Computed values

GGA-PBEsol predicts that the Hf4PtCd(1 0 0) surface (C2/m, no. 12) (5.6 Å thick film) has a surface energy per unit area of 2.74 J m⁻². PET-MAD-S 1.6 (machine-learned potential) predicts that the LaIrSi3(1 0 0) surface (I4mm, no. 107) (6.4 Å thick film) has a surface energy per unit area of 1.30 J m⁻². AM05 gives the TiGeSi(1 1 0) surface (F222, no. 22) (4.3 Å thick film) (remark: doubtful: it includes the strain energy of another functional's geometry) a surface energy per unit area of 1.96 J m⁻². optB86b-vdW predicts that the B2 NiAl(1 1 0) surface (Pm-3m, no. 221) (8.2 Å thick film) (remark: doubtful: it includes the strain energy of another functional's geometry) has a surface energy per unit area of 1.87 J m⁻². SevenNet-0 (machine-learned potential) predicts that the (11-20) surface of MgCd3Se2Te2 (P3m1) (4.5 Å film) has a surface energy per unit area of 0.17 J m⁻². GGA-PBE predicts that the (001) surface of anatase-type ZrO2 (I41/amd) (10.8 Å film) has a surface energy per unit area of 1.09 J m⁻². In the lab, ZrO2 (amorphous) shows a mean surface energy of 0.7 J/m² (surface enthalpy, derived from calorimetric data). PET-MAD-S 1.6 (machine-learned potential) gives the Co2NiSi6(10-10) surface (P-3m1, no. 164) (13.0 Å thick film) a surface energy per unit area of 1.98 J m⁻². MS2 gives the GeSb(0 0 1) surface (Fm-3m, no. 225) (11.4 Å thick film) (remark: doubtful: it includes the strain energy of another functional's geometry) a surface energy per unit area of 0.44 J m⁻². PBE+D3 gives the Cu(1 1 0) surface (3.9 Å thick film) (remark: doubtful: it includes the strain energy of another functional's geometry) a surface energy per unit area of 2.23 J m⁻². When Cu (Fm-3m) is measured, the mean surface energy is 1.6 J/m² (solid just below melting point, approximate). GGA-PBE gives the (001) surface of clinopyroxene MgGeO3 (C2/c) (5.1 Å film) a surface energy per unit area of 1.05 J m⁻². spline MEAM (force field) gives the Mo(3 1 1) surface (5.7 Å thick film) a surface energy per unit area of 3.06 J m⁻². Measurements on Mo (Im-3m) find a mean surface energy of 1.96 J/m² (solid-vapor, at the melting point). GGA-PBEsol gives the Heusler MnCo2Sb(1 1 0) surface (6.3 Å thick film) a surface energy per unit area of 1.63 J m⁻². r²SCAN gives the CoAl(10-10) surface (R-3m, no. 166) (6.2 Å thick film) (remark: doubtful: it includes the strain energy of another functional's geometry) a surface energy per unit area of 1.65 J m⁻². GGA-PBEsol gives the InGaN2(0 1 0) surface (Pmc21, no. 26) (17.5 Å thick film) a surface energy per unit area of 1.56 J m⁻². PW91 gives the rutile-type VF2(0 0 1) surface (6.5 Å thick film) (remark: doubtful: it includes the strain energy of another functional's geometry) a surface energy per unit area of 0.97 J m⁻². GGA-PBE predicts that the (010) surface of beta-PtI2 (P21/c) (17.0 Å film) (remark: doubtful: it includes the strain energy of another functional's geometry) has a surface energy per unit area of 0.38 J m⁻².